Q: What does PBEsol on r2SCAN geometries give for substitutional Cr on the Ru site at the [001](110) unstable stacking fault in AlRu (space group Pm-3m, #221) (remark: not checked against measurements; the straight path's top, though a path that relaxes sideways is lower)?
A: The segregation energy on the site near the fault that is lowest in r2SCAN but not in this method, negative if bound is -0.053 eV.

Task: estimate the HSE06 on r2SCAN geometries result for heavily doped InGaZnO4 (R3m) in which 3.1×10²¹ bromine atoms per cm³ replace 6.25% of the oxygen atoms (Ga and Zn in separate layers, periodic neutral dopants, site beside 1 Ga and 3 Zn, undoped r2SCAN lattice, site symmetry 3m, no SOC) (remark: not checked against measurements; the structure may be peculiar to so small a cell).
Answer: n/ND 1

Task: estimate the r2SCAN on HSE06 geometries result for a N–Y defect pair (NO–YHf) in zircon-type HfSiO4 (charge 0, spin 1, about Cs symmetry, nucleus: O with 1 Si at 1.63 Å and 2 Hf at 2.13 to 2.29 Å, 2.59 Å from the atom with the most spin, mean of 2 alike).
Answer: electric quadrupole interaction constant eQV_zz/h of O-17 -2.26 MHz and ∫(ρ↑ − ρ↓) dV over the atom's Voronoi cell 0.074 electrons

Q: What does r2SCAN+rVV10 give for the band of the O-H stretch of weakly hydrogen-bonded OH bonded to Si (one mode per cell) at the reacting site after the step O-H* + Hf(OiPr)4 → O-Hf(OiPr)3* + iPrOH on α-cristobalite SiO2(101) with a single-silanol density of 4.9 nm⁻² (A_cell = 1.6 nm²) (remark: such values missed their lab check in r2SCAN+rVV10; the product may have lower forms; rough for a hydrogen-bonded group)?
A: The band position with Morse anharmonic correction is 3551 cm^-1.

Task: estimate the r2SCAN+rVV10 result for the reaction O-H* + O-SiH3* → (O)2SiH2* + H2 (later ligand exchange; following O-H* + SiH3(NiPr2) → O-SiH3* + HNiPr2; the grafted Si is bonded to one O of the surface) on hydroxylated monoclinic HfO2(001), with 7.6 bridging OH per nm² (lateral cell size 1.06 nm²).
Answer: ZPE correction to Ea -0.09 eV

Task: estimate the rev-vdW-DF2//r2SCAN+rVV10 result for the ligand transfer F* + HCOOH → HCOO* + HF, which hands HCOO to a top La atom (originally bonded to 9 F) on (0001) LaF3 surface (A = 1.33 nm² per surface cell) (remark: r2SCAN+rVV10 missed its lab check on barriers; a lower path may exist; the saddle may be that of another motion).
Answer: activation energy from the adsorbed state 0.52 eV, ETS relative to the separated reactants -0.35 eV, reverse reaction barrier with the products still adsorbed 0.42 eV and max_(i<j) (Ej − Ei) along the reaction path, including desorption 0.93 eV

Q: What does HSE06 hybrid DFT give for an N vacancy with added F near the interface of Si3N4 on the polar faces of GaN (3.9 Å inside GaN from interface 1, Si3N4/GaN on the (0001) Ga face) (remark: one site in one model; this method missed its lab check)?
A: The thermodynamic charge transition level ε(+2/0) referenced to the GaN valence band maximum is 2.53 eV.

Q: What does r2SCAN+rVV10 give for a shorted capacitor of wurtzite Al0.86Sc0.14N (0001) between MoSi2(110) electrodes (8 cation planes thick, ordered alloy with zigzag chains of the rarer cation, tetragonal MoSi2 strained to fit the film, abrupt single-domain model) (remark: not checked against measurements)?
A: The algebraically smaller principal strain of the electrode made commensurate with the film (compression negative) is 6.9 % and the maximum principal strain of the electrode matched to the film (tensile positive) is 7.5 %.

Task: estimate the r2SCAN+rVV10 result for the reaction GeH4(g) → GeH3* + H* (dissociative adsorption; GeH3 goes to the In atom and H to the N atom) at two bonded surface atoms (bare In and bare N) on bare InN(10-10) surface (lateral cell area of 1.61 nm²).
Answer: Ge-In internuclear distance across the new bond in the optimized product structure 2.59 Å and H-N internuclear distance across the new bond in the optimized product structure 1.02 Å

Q: What does HSE06 on r2SCAN geometries give for a Zn atom (neighbours O at 1.96, 1.97 and 1.97 Å; H at 1.63 Å; nearest metal Zn at 2.86 Å; 1.63 Å from the defect) at interstitial H (charge -1; as H on metal; nearest metals Zn at 1.6 Å, In at 1.9 Å, Zn at 2.2 Å, Zn at 3.1 Å and In at 3.2 Å) in amorphous In-Zn oxide (In:Zn = 1:5) (remark: such values missed their lab check; a learned potential made the glass; usually not the lowest form at this charge; includes a lasting rearrangement of the glass)?
A: The ⁶⁷Zn quadrupole coupling C_Q (eQV_zz/h) is 15.8 MHz and the asymmetry ηQ of the quadrupole coupling tensor is 0.84.

Task: estimate the HISS result for P on Si's site in Si2N2O (space group Cmc21) (net spin 1 μB at charge 0 and 0 μB at charge -1) (remark: one charge is never the lowest (negative U); it has rearranged away from the named sites; such values missed their lab check).
Answer: structural relaxation energy of the q = 0 state from the atomic positions of the q = -1 state 2.72 eV and structural relaxation energy of the q = -1 state from the atomic positions of the q = 0 state 2.76 eV

Q: What does r2SCAN meta-GGA give for O-site C (CO) in A-La2O3 (net spin moment: 1 μB for charge +5, 0 μB for charge +4, metastable defect configuration for charge +5) (remark: it has rearranged away from the named sites; one charge is never the lowest (negative U); an unsure charge correction; one charge would lose its carrier to a band; from an extrapolated curve; such values missed their lab check)?
A: The structural relaxation energy of the q = +5 state from the atomic positions of the q = +4 state is 1.10 eV and the Huang–Rhys factor on the q = +5 potential energy surface, starting from the q = +4 structure is 37.